DFT results

We ran r2SCAN on orthorhombic BaAgGa₂Ge (Imm2) and found that its Ba 5d contribution to N(E_F) in states per eV per Ba atom is 0.30, its Ag 4d contribution to N(E_F) in states per eV per Ag atom is 0.061, its Ga 4s contribution to N(E_F) in states per eV per Ga atom is 0.045, its Ga 4p contribution to N(E_F) in states per eV per Ga atom is 0.26, its Ge 4s contribution to N(E_F) in states per eV per Ge atom is 0.026 and its Ge 4p contribution to N(E_F) in states per eV per Ge atom is 0.31.
When orthorhombic Mg₃Rh₂P₂ (Pbcm) is calculated with r2SCAN, the Rh 4d contribution to N(E_F) in states per eV per Rh atom is 0.30 and the P 3p contribution to N(E_F) in states per eV per P atom is 0.28.
When SrMgAuZn2 (Imm2) is calculated with r2SCAN, the Sr 4d contribution to N(E_F) in states per eV per Sr atom is 0.89, the Au 5d contribution to N(E_F) in states per eV per Au atom is 0.055 and the Zn 3d contribution to N(E_F) in states per eV per Zn atom is 0.006.
When orthorhombic Ta₂PdPt (Cmmm) is calculated with r2SCAN, the Ta 5d contribution to N(E_F) in states per eV per Ta atom is 0.82, the Pd 4d contribution to N(E_F) in states per eV per Pd atom is 0.36 and the Pt 5d contribution to N(E_F) in states per eV per Pt atom is 0.29.
We ran r2SCAN on PdIn4 (I4/mmm) and found that its Pd 4d contribution to N(E_F) in states per eV per Pd atom is 0.15, its In 5s contribution to N(E_F) in states per eV per In atom is 0.066 and its In 5p contribution to N(E_F) in states per eV per In atom is 0.42.
We ran r2SCAN on orthorhombic YAuSi₂ (Cmcm) and found that its Y 4d contribution to N(E_F) in states per eV per Y atom is 0.36, its Au 5d contribution to N(E_F) in states per eV per Au atom is 0.067 and its Si 3p contribution to N(E_F) in states per eV per Si atom is 0.20.
We ran r2SCAN on Hf2RhGa3 (Cm) and found that its Hf 5d contribution to N(E_F) in states per eV per Hf atom is 0.76, its Rh 4d contribution to N(E_F) in states per eV per Rh atom is 0.52, its Ga 4s contribution to N(E_F) in states per eV per Ga atom is 0.020 and its Ga 4p contribution to N(E_F) in states per eV per Ga atom is 0.18.
We ran r2SCAN on tetragonal CaSc₄Au₅ (P4/mmm) and found that its Ca 3d contribution to N(E_F) in states per eV per Ca atom is 0.40, its Sc 3d contribution to N(E_F) in states per eV per Sc atom is 0.74 and its Au 5d contribution to N(E_F) in states per eV per Au atom is 0.077.
We ran r2SCAN on monoclinic AuSc₆Se₃S₂ (C2/m) and found that its Au 5d contribution to N(E_F) in states per eV per Au atom is 0.054, its Sc 3d contribution to N(E_F) in states per eV per Sc atom is 0.66, its Se 4p contribution to N(E_F) in states per eV per Se atom is 0.066 and its S 3p contribution to N(E_F) in states per eV per S atom is 0.039.
We ran r2SCAN on orthorhombic Tm₂Ni₃B₆ (Cmmm) and found that its Tm 5d contribution to N(E_F) in states per eV per Tm atom is 0.42, its Ni 3d contribution to N(E_F) in states per eV per Ni atom is 0.52 and its B 2p contribution to N(E_F) in states per eV per B atom is 0.17.
When orthorhombic Pd₃Pt₂Zn (Cmmm) is calculated with r2SCAN, the Pd 4d contribution to N(E_F) in states per eV per Pd atom is 0.90, the Pt 5d contribution to N(E_F) in states per eV per Pt atom is 0.99 and the Zn 3d contribution to N(E_F) in states per eV per Zn atom is 0.009.
When hexagonal MgFe₂ (P6₃/mmc) is calculated with r2SCAN, the Fe 3d contribution to N(E_F) in states per eV per Fe atom is 0.40.
When hexagonal Ba₂ZnGe₃ (P6₃/mmc) is calculated with r2SCAN, the Ba 5d contribution to N(E_F) in states per eV per Ba atom is 0.18, the Zn 3d contribution to N(E_F) in states per eV per Zn atom is 0.008, the Ge 4s contribution to N(E_F) in states per eV per Ge atom is 0.018 and the Ge 4p contribution to N(E_F) in states per eV per Ge atom is 0.14.
We ran r2SCAN on orthorhombic ordered Hf₀.₅Ti₀.₅W₇ (Cmmm) and found that its Hf 5d contribution to N(E_F) in states per eV per Hf atom is 0.28, its Ti 3d contribution to N(E_F) in states per eV per Ti atom is 0.41 and its W 5d contribution to N(E_F) in states per eV per W atom is 0.28.
We ran r2SCAN on rhombohedral Sc₂PdZn₁₆ (R3m) and found that its Sc 3d contribution to N(E_F) in states per eV per Sc atom is 1.23, its Pd 4d contribution to N(E_F) in states per eV per Pd atom is 0.17 and its Zn 3d contribution to N(E_F) in states per eV per Zn atom is 0.008.
We ran r2SCAN on tetragonal Ca₂PtAu₃Ga₄ (P4̄m2) and found that its Ca 3d contribution to N(E_F) in states per eV per Ca atom is 0.36, its Pt 5d contribution to N(E_F) in states per eV per Pt atom is 0.34, its Au 5d contribution to N(E_F) in states per eV per Au atom is 0.10, its Ga 4s contribution to N(E_F) in states per eV per Ga atom is 0.047 and its Ga 4p contribution to N(E_F) in states per eV per Ga atom is 0.46.
We ran r2SCAN on tetragonal LaPdAuGe₂ (P4/nmm) and found that its La 5d contribution to N(E_F) in states per eV per La atom is 0.47, its La 4f contribution to N(E_F) in states per eV per La atom is 0.098, its Pd 4d contribution to N(E_F) in states per eV per Pd atom is 0.21, its Au 5d contribution to N(E_F) in states per eV per Au atom is 0.10, its Ge 4s contribution to N(E_F) in states per eV per Ge atom is 0.058 and its Ge 4p contribution to N(E_F) in states per eV per Ge atom is 0.34.
We ran r2SCAN on orthorhombic BaRhSn₄ (Cmcm) and found that its Ba 5d contribution to N(E_F) in states per eV per Ba atom is 0.25, its Rh 4d contribution to N(E_F) in states per eV per Rh atom is 0.45, its Sn 5s contribution to N(E_F) in states per eV per Sn atom is 0.070 and its Sn 5p contribution to N(E_F) in states per eV per Sn atom is 0.34.
When tetragonal MoCrPt₁₄ (P4/mmm) is calculated with r2SCAN, the Mo 4d contribution to N(E_F) in states per eV per Mo atom is 1.09, the Cr 3d contribution to N(E_F) in states per eV per Cr atom is 0.87 and the Pt 5d contribution to N(E_F) in states per eV per Pt atom is 0.94.
We ran r2SCAN on Zn3Ga2Al3 (Cmcm) and found that its Zn 3d contribution to N(E_F) in states per eV per Zn atom is 0.013, its Ga 4s contribution to N(E_F) in states per eV per Ga atom is 0.099, its Ga 4p contribution to N(E_F) in states per eV per Ga atom is 0.26 and its Al 3p contribution to N(E_F) in states per eV per Al atom is 0.30.
When orthorhombic SrBi₂F₁₁ (Ibam) is calculated with r2SCAN, the Sr 4d contribution to N(E_F) in states per eV per Sr atom is 0.066, the Bi 6s contribution to N(E_F) in states per eV per Bi atom is 0.54, the Bi 6p contribution to N(E_F) in states per eV per Bi atom is 0.045 and the F 2p contribution to N(E_F) in states per eV per F atom is 0.17.
When half-Heusler TiPdSb is calculated with r2SCAN, the Ti 3d contribution to N(E_F) in states per eV per Ti atom is 1.70, the Pd 4d contribution to N(E_F) in states per eV per Pd atom is 0.28, the Sb 5s contribution to N(E_F) in states per eV per Sb atom is 0.012 and the Sb 5p contribution to N(E_F) in states per eV per Sb atom is 0.16.
When CaPd12Bi3 (P4/mmm) is calculated with r2SCAN, the Ca 3d contribution to N(E_F) in states per eV per Ca atom is 0.062, the Pd 4d contribution to N(E_F) in states per eV per Pd atom is 0.22, the Bi 6s contribution to N(E_F) in states per eV per Bi atom is 0.029 and the Bi 6p contribution to N(E_F) in states per eV per Bi atom is 0.46.
When monoclinic Sc₂Cr₄Co₃C₃ (C2/c) is calculated with r2SCAN, the Sc 3d contribution to N(E_F) in states per eV per Sc atom is 0.31, the Cr 3d contribution to N(E_F) in states per eV per Cr atom is 0.97, the Co 3d contribution to N(E_F) in states per eV per Co atom is 0.93 and the C 2p contribution to N(E_F) in states per eV per C atom is 0.092.
We ran r2SCAN on monoclinic La₃RhGa (C2/m) and found that its La 5d contribution to N(E_F) in states per eV per La atom is 0.79, its La 4f contribution to N(E_F) in states per eV per La atom is 0.10, its Rh 4d contribution to N(E_F) in states per eV per Rh atom is 0.20, its Ga 4s contribution to N(E_F) in states per eV per Ga atom is 0.039 and its Ga 4p contribution to N(E_F) in states per eV per Ga atom is 0.36.
We ran r2SCAN on NiAgAl2 (P4/mmm) and found that its Ni 3d contribution to N(E_F) in states per eV per Ni atom is 0.28, its Ag 4d contribution to N(E_F) in states per eV per Ag atom is 0.035 and its Al 3p contribution to N(E_F) in states per eV per Al atom is 0.21.
We ran r2SCAN on triclinic La₃CoSn (P1̄) and found that its La 5d contribution to N(E_F) in states per eV per La atom is 0.74, its La 4f contribution to N(E_F) in states per eV per La atom is 0.082, its Co 3d contribution to N(E_F) in states per eV per Co atom is 0.64, its Sn 5s contribution to N(E_F) in states per eV per Sn atom is 0.017 and its Sn 5p contribution to N(E_F) in states per eV per Sn atom is 0.37.
When CuBSe2 (C2/m) is calculated with r2SCAN, the Cu 3d contribution to N(E_F) in states per eV per Cu atom is 0.17, the B 2p contribution to N(E_F) in states per eV per B atom is 0.018 and the Se 4p contribution to N(E_F) in states per eV per Se atom is 0.20.
We ran r2SCAN on tetragonal Mg₂Pt₅CuB₂ (P4/mbm) and found that its Pt 5d contribution to N(E_F) in states per eV per Pt atom is 0.14, its Cu 3d contribution to N(E_F) in states per eV per Cu atom is 0.047 and its B 2p contribution to N(E_F) in states per eV per B atom is 0.15.
When tetragonal Ti₅InGa₂ (I4/mcm) is calculated with r2SCAN, the Ti 3d contribution to N(E_F) in states per eV per Ti atom is 0.73, the In 5s contribution to N(E_F) in states per eV per In atom is 0.005, the In 5p contribution to N(E_F) in states per eV per In atom is 0.13, the Ga 4s contribution to N(E_F) in states per eV per Ga atom is 0.008 and the Ga 4p contribution to N(E_F) in states per eV per Ga atom is 0.13.
When monoclinic Mg₆In₂Ga (C2/m) is calculated with r2SCAN, the In 5s contribution to N(E_F) in states per eV per In atom is 0.10, the In 5p contribution to N(E_F) in states per eV per In atom is 0.43, the Ga 4s contribution to N(E_F) in states per eV per Ga atom is 0.074 and the Ga 4p contribution to N(E_F) in states per eV per Ga atom is 0.65.
We ran r2SCAN on rock-salt GeS (Fm-3m) and found that its Ge 4s contribution to N(E_F) in states per eV per Ge atom is 0.00, its Ge 4p contribution to N(E_F) in states per eV per Ge atom is 0.003 and its S 3p contribution to N(E_F) in states per eV per S atom is 0.001.